Computed values

DFT (PBEsol) predicts that the (110) surface plane of Au$_8$Ag$_3$In$_2$ (Cmmm) (21.0 Å thick) has a work function φ of 4.69 eV.
DFT (LDA) predicts that the (0001) surface plane of Pd$_3$NiSb$_8$ (R$\bar{3}$) (11.1 Å thick) has a work function φ of 4.65 eV.
r2SCAN+D3(BJ) gives the (110) surface of Hf5In3 (P4/mmm) (8.7 Å film) a work function φ of 3.98 eV.
DFT (PBEsol) predicts that the (11$\bar{2}$0) surface plane of SrAu$_3$ (R$\bar{3}$m) (7.0 Å thick) has a work function φ of 4.13 eV.
DFT (r2SCAN) gives the (110) surface of Ba2SrCa (F-43m) (9.9 Å film) a work function φ of 2.51 eV.
DFT (r2SCAN) gives the (110) surface plane of YScCu$_2$ (P4/mmm) (9.4 Å thick) a work function φ of 3.33 eV.
DFT (PBEsol) predicts that the (001) surface plane of rock-salt CrN (Fm$\bar{3}$m) (6.1 Å thick) (remark: not the ground state) has a work function φ of 4.11 eV.
DFT (LDA) gives the (100) surface of MgSnP (P4/nmm) (13.1 Å film) a work function φ of 4.30 eV.
optB88-vdW gives the (101) surface plane of Sc$_5$RhAg$_4$ (P4/mmm) (9.7 Å thick) a work function φ of 3.68 eV.
DFT (PBEsol) predicts that the (10-10) surface of Nb2CuZn3 (P63/mmc) (8.7 Å film) has a work function φ of 3.92 eV.
DFT (r2SCAN) gives the (11$\bar{2}$0) surface plane of CaScB$_4$ (P6/mmm) (7.9 Å thick) a work function φ of 3.31 eV.
TM predicts that the (100) surface plane of TiAl$_2$ (Pmmn) (4.6 Å thick) has a work function φ of 3.88 eV.
DFT (PBEsol) gives the (101) surface plane of MgLa$_2$Cu$_2$ (P4/mbm) (5.2 Å thick) a work function φ of 2.79 eV.
vdW-DF-C09 gives a film, in (110) orientation, of Ca$_3$Ga$_4$Si$_2$ (~8 Å thick, indexed on the ordered crystal's axes, outermost Ca replaced by Li) a work function φ of 3.82 eV.
DFT (r2SCAN) predicts that the (101) surface plane of La$_2$Rh$_2$Pd (P4/mbm) (12.0 Å thick) has a work function φ of 2.69 eV.
DFT (r2SCAN) predicts that the (110) surface plane of Mg$_2$Rh$_3$In (P4/mmm) (6.6 Å thick) has a work function φ of 4.36 eV.
WC predicts that the (100) surface plane of HfRuPtSi$_2$ (I$\bar{4}$m2) (7.9 Å thick) has a work function φ of 4.53 eV.
DFT (PBEsol) predicts that the (001) surface plane of Ir$_2$O$_2$F$_3$ (C2/c) (10.8 Å thick) has a work function φ of 6.26 eV.
HISS gives the (101) surface plane of Mg$_5$Pt$_3$ (I4/mcm) (4.7 Å thick) a work function φ of 3.70 eV.
hybrid DFT (HSE06) predicts that the (001) surface plane of Al (P4$_1$32) (6.9 Å thick) has a work function φ of 4.17 eV. As measured, Al (fcc, Fm-3m) has a work function of 4.41 eV ((001) face).
HISS gives the (10$\bar{1}$0) surface plane of SrPdIn (P$\bar{6}$2m) (19.6 Å thick) a work function φ of 2.54 eV.
DFT (r2SCAN) predicts that the (110) surface of Ti2VIr3 (P4/mmm) (8.0 Å film) has a work function φ of 4.43 eV.
DFT (r2SCAN) predicts that a film, in (100) orientation, of Zn$_2$InAl$_2$ (ca. 10 Å thick, in the ordered crystal's own setting) has a work function φ of 4.50 eV.
r2SCAN+SOC predicts that the (110) surface plane of Zr$_2$NbBi (P4/mmm) (12.9 Å thick) has a work function φ of 4.05 eV.